First-principles data

At the PBEsol ΔSCF on r2SCAN geometries level, the point defect Cu_{Zn} in sphalerite (ZnS) (charge -1, atom: S with 3 Zn at 2.30 Å and 1 Cu at 2.31 Å, 2.3 Å from the defect) (remark: such values missed their lab check, which had only other elements) shows a S 2p core-level shift (CLS) referenced to the ideal bulk crystal of -0.65 eV. According to DFT-r2SCAN, the Ta-doped Σ13 (431)[-111] symmetric tilt GB in fcc Cu (boundary loaded with 1.02 solute atoms per nm²) (remark: this method missed its lab check) has a strongest-binding-site segregation energy, relative to the most stable site in bulk Cu (negative if bound) of -0.81 eV. According to DFT-HSE06, the V_{Ge}–Ga_{Ge} center in Ge (at the measured lattice, charge 0, spin 1/2, about Cs symmetry, nucleus: Ge with 4 Ge at 2.45 to 2.46 Å, 4.15 Å from the atom with the most spin, mean of 2 alike) (remark: sensitive to the k-mesh) has a spin-up minus spin-down electron count in the atom's Voronoi cell of 0.035 electrons, an integrated s spin density inside the atomic PAW sphere of 0.004 electrons, a PAW-sphere p spin population of the atom of 0.017 electrons and a d-orbital spin population in the atom's PAW sphere of 0.001 electrons. At the r2SCAN with HSE06 band edges level, the point defect Mn_{Al} in Al7BN8 (Cm) (chemically ordered alloy, 4b site, 4 N neighbors, mean bond length 1.90 Å) (remark: this method missed its lab check on levels) shows a ZPL for capture of a valence-band hole (initial charge state -1) of 2.63 eV, a structural relaxation energy after a defect of charge -1 captures a hole of 0.71 eV, a mean phonon energy Eph for capture of a hole by the -1 charge state of 78 meV, a lower bound on the Huang–Rhys factor S for hole capture in charge state -1 of 9.1, a classical nonradiative hole-trapping barrier (defect charge -1 before capture) of 1.30 eV and a luminescence band width at 300 K for capture of a hole by the defect with charge -1 of 0.58 eV. At the ωB97M-V/SMD//B3LYP-D4 with no outer waters level, the aqueous conversion of [Cr(C6H4O2)2(H2O)2]⁻ (octahedral, quartet, ligand bound by 4 phenolic O) to [Cr(C6H4O2)(C6H5O2)(OH)(H2O)2]⁻ (octahedral, quartet, ligand bound by 3 phenolic O, protonated at phenolic O) (balanced by liquid water; ligand, in any protonation state: catecholate) (remark: not checked against measurements) shows a standard Gibbs free energy change at 25 °C of 31.2 kJ mol⁻¹. At the DFT-r2SCAN level, Au on Al's site at the Al core of the 90° Shockley partial in AlSb (F-43m) (Burgers vector 1/6⟨112⟩, line along ⟨110⟩, glide plane (111), core structure: glide set, with the double-period reconstruction, one defect per 17.5 Å of line) (remark: this method missed its lab check in Si) shows an Eb to the dislocation (Eb > 0 attractive), EF − E_VBM = 0.31 eV of 1.60 eV and an Eb to the dislocation (Eb > 0 attractive), EF − E_VBM = 0.85 eV of 0.88 eV. At the DFT-HSE06 level, the point defect Si_{P} in InP (charge 0, spin 1/2, about Cs symmetry, nucleus: In with 1 Si at 2.55 Å and 3 P at 2.57 Å, 2.55 Å from the atom with the most spin) (remark: sensitive to the k-mesh) shows a spin-up minus spin-down electron count in the atom's Voronoi cell of -0.002 electrons, an integrated s spin density inside the atomic PAW sphere of -0.003 electrons, a PAW-sphere p spin population of the atom of -0.006 electrons and a d-orbital spin population in the atom's PAW sphere of 0.006 electrons. At the HSE06 on r2SCAN geometries level, an In atom (bonded to 6 O at 2.13 to 2.37 Å) in amorphous In-Ga-O with In:Ga = 2:1 (non-defective cell, melt-quench realization 5) (remark: such values missed their lab check, which had only other elements; a learned potential made the glass) shows a QCC C_Q for In-115 of 231 MHz. At the LAK on r2SCAN geometries level, a Zn atom (bonded to 4 O; 3.21 Å from the defect) at an O vacancy (charge +2; the missing O was bonded to 1 Ga and 3 Zn; nearest metals Zn at 2.0 Å, Zn at 2.1 Å, Zn at 2.1 Å, Ga at 2.5 Å and Zn at 3.2 Å) in amorphous oxide with a metal composition of In:Ga:Zn = 1:3:6 (remark: such values missed their lab check; a learned potential made the glass) shows a zinc-67 quadrupolar coupling C_Q of 19.8 MHz. At the ωB97M-V/SMD//B3LYP-D4 level, the aqueous cleavage of the Si-N bond of Si(OH)3-NH2 (a cluster model of silicon nitride) by HF (no further explicit waters, etchant at 1 mol/L, associative path) (remark: this method missed its lab check; ωB97M-V's Si-N barriers are far below those from measured etch rates) shows a Gibbs free energy barrier at 25 °C (largest rise from the reactants or any preceding minimum) of 19.8 kJ mol⁻¹ and a log10 k (Eyring, per bond, k in s⁻¹, 25 °C, 1 M etchant) of 9.3. At the optB88-vdW//rev-vdW-DF2 level, MoO2Br2* → MoOBr2* + O* on Mo(321) precovered with 16.2 B/nm² (simulation cell of 1.11 nm² in the surface plane) (remark: the same calculation in rev-vdW-DF2 missed its lab check on clean surfaces' barriers; the barrier may be too high, as the path starts above the reactants' lowest state; the surface itself rearranges; the layer rearranges into a higher form than its reference, and a lower one may exist; the search may have missed a lower arrangement of the layer; a lower path, on which other bonds change too, may exist; further bonds break past the saddle) shows a transition-state energy relative to the gas-phase reactant of -2.52 eV and a change in transition-state energy from the clean surface, with both energies relative to the gas of 3.63 eV. At the DFT-HSE06 level, the Sr_{Hf}–Nb_{Hf} center in monoclinic HfO2 (charge 0, spin 1/2, about C1 symmetry, nucleus: Sr with 7 O at 2.33 to 2.47 Å, part of the defect, 2.37 Å from the atom with the most spin) (remark: this charge is never the stable one; the sign means little, as η is near 1) shows a ⁸⁷Sr QCC (eQV_zz/h) of 67.6 MHz and an asymmetry parameter η of 0.98. At the HSE06 + one-dimensional multiphonon theory level, the Zn_{Ga}–N_{O} center in InGaZnO4 (P2/m) (cations ordered, O site, first shell of 2 Ga + 2 Zn with mean distance 1.99 Å, m_tot = 2 μB at q = 0 and 1 μB at q = -1, metastable (not lowest-energy) state at q = -1) (remark: one charge is never the lowest (negative U); the pair isn't bound at some charges; other routes probably dominate; near or past the s-wave limit, so it only shows fast capture; such values missed their lab check badly, and real capture can be far faster) shows a direct non-radiative multiphonon capture cross-section for holes at 300 K, defect initially in charge state -1 of 8.3e-15 cm², a direct non-radiative multiphonon capture cross-section for holes at 150 K, defect initially in charge state -1 of 9.2e-15 cm², a direct non-radiative multiphonon capture cross-section for holes at 450 K, defect initially in charge state -1 of 9.7e-15 cm², a hole capture coefficient Cp at 300 K by direct multiphonon capture, initial charge state -1 of 6.7e-08 cm³/s and an activation energy of the hole capture cross section near 300 K for charge state -1 of 0.01 eV. According to RPBE//r2SCAN+rVV10, the etch step (*Ge)(*Si)Ge(OH)2 + H2O(g) → (*Si)Ge(OH)3 + *GeH (H2O breaking the Ge-Ge back bond; once the site has reacted with 1 H2O) on Si0.5Ge0.5(100)-(2×1), with one H on each dimer atom (at the Ge that starts bonded to O at 1.79, O at 1.80, Si at 2.40 and Ge at 2.44 Å, whose 2.44 Å bond breaks, 1.22 nm² cell) (remark: not checked against measurements; one random arrangement of the alloy) has an E_ads of the reactant (negative if bound) of -0.19 eV and an E_rxn (product minus isolated reactants) of 0.78 eV. According to r2SCAN-D4/SMD//B3LYP-D4 with no outer waters, the aqueous conversion of [Ge(C3H2O4)(H2O)] (trigonal pyramidal, singlet, ligand bound by 2 carboxyl O) to [Ge(C3H2O4)(H2O)2] (seesaw, singlet, ligand bound by 2 carboxyl O) (balanced by liquid water; ligand, in any protonation state: malonate) (remark: not checked against measurements) has a standard Gibbs free energy change at 25 °C of 6.6 kJ mol⁻¹. According to r2SCAN+rVV10, the reaction Si-OH + H2S → Si-SH + H2O of one molecule with one Si-OH bond in non-crystalline SiO2 with 1 mol of OH per 6 mol of Si (simulation cell Si36O75H6) (local geometry of one site picked for a low-energy final state: 1.62 Å bond from the attacked Si (4 O ligands) to the leaving O (bound to 1 H and 1 Si, 118° apart)) (remark: this method missed its lab check on reaction energies; the glass is a bond-switching model) has a Gibbs free energy of reaction at 25 °C with the byproduct released to the gas phase and each gas at 1 bar of 0.60 eV, a Gibbs free energy of reaction at 400 °C with the byproduct released to the gas phase and each gas at 1 bar of 0.61 eV and a Gibbs free energy of reaction at 900 °C with the byproduct released to the gas phase and each gas at 1 bar of 0.61 eV. At the RPBE//r2SCAN+rVV10 level, the reaction Co* + 2 Cl* + 2 NMe3(g) → CoCl2(NMe3)2(g) at the added Co atom (originally bonded to 4 Cl) on CoCl2(10-14) with one added CoCl2 unit (1.49 nm² cell) (remark: not checked against measurements; its electronic state is in doubt) shows an overall energy of reaction per atom etched of -1.08 eV. At the DFT-HSE06 level, gallium substituting for hafnium near the interface of amorphous HfO2 on amorphous InGaZnO4 (site in the amorphous HfO2 film, 1.7 Å off interface 2, CN = 6 (O)) (remark: one site in one model; shallow levels aren't counted) shows a stable charge state at the VBM of amorphous InGaZnO4 of 1 e and a stable defect charge for the Fermi level at the bottom of the conduction band of amorphous InGaZnO4 of -1 e. According to rev-vdW-DF2, the reaction Ru(tmm)(CO)3* → Ru(tmm)(CO)2* + CO* on Al-terminated RuAl(100) precovered with 5.0 C2H5 per nm² (1.61 nm² cell, tmm: trimethylenemethane) (remark: DFT didn't follow the whole path) has a Ru-C bond length in the transition state (breaking bond) of 1.98 angstrom, an imaginary frequency of the transition state (magnitude, rigid slab) of 75 cm⁻¹, a q_ads(TS), net Bader charge of -2.31 e and a ZPE correction to the forward barrier of -0.05 eV. At the PBEsol ΔSCF on r2SCAN+rVV10 geometries level, a Cl atom (bonded to Al) of intact adsorbed AlMe2Cl on bare α-quartz SiO2(0001), closed by siloxane bridges (coverage 0.70 per nm²) (remark: its lab check passed, but had no case like this) shows an EB(Cl 2p3/2) (adsorbate-free surface E_vac = 0, calibrated to one experimental line) of 204.01 eV. At the r2SCAN+rVV10 level, an NbOI2-type monolayer of NbOI2 (at +4% strain along the halogen-bridged axis with the other axis held, in a form with no polar shift, on the polar form's lattice) (remark: not checked against measurements) shows an energy difference ΔE (this structure minus the polar one) of 18.03 meV per 8-atom cell. According to r2SCAN+rVV10, one adsorbed Ti atom on a (110)-oriented W substrate compressed by 1.5% along both in-plane directions has a d(ad–W), shortest, most stable site of 2.57 angstrom, an adsorption height at the most stable site, measured from the clean surface's topmost atom of 2.01 angstrom, a Bader charge q in the most favorable site of 0.85 e and an abs(ms) of the adatom from Hirshfeld partitioning, lowest-energy adsorption site of 1.22 μB. At the one-shot HSE06 on r2SCAN+rVV10 orbitals and geometries level, an isolated ZnO(10-10) slab of 6 cation planes built from the P6_3mc wurtzite phase ((2×1) slab cell, clean, 2 N-for-O substitution and 1 V_O per 34 Å² surface unit cell, dopants in the subsurface cation layer (second from the surface)) (remark: not checked against measurements) shows an E_sol (NH3 in, H2O out) of 2.587 eV per N. At the HSE06 on r2SCAN geometries level, an H atom (neighbours Zn at 1.69 Å (which has 3 O), In at 2.08 Å (5 O), Zn at 2.16 Å (4 O); nearest O at 2.63 and 2.84 Å) at an O vacancy holding one H (charge +1; as H on metal; the missing O was bonded to 2 In and 2 Zn; nearest metals Zn at 2.0 Å, In at 2.1 Å, Zn at 2.1 Å, In at 2.5 Å and Zn at 2.9 Å) in amorphous In-Zn-O with In:Zn = 1:2 (remark: such values missed their lab check, which had only other elements; a learned potential made the glass) shows a C_Q(²H) of 0.042 MHz and an electric field gradient asymmetry parameter of 0.33.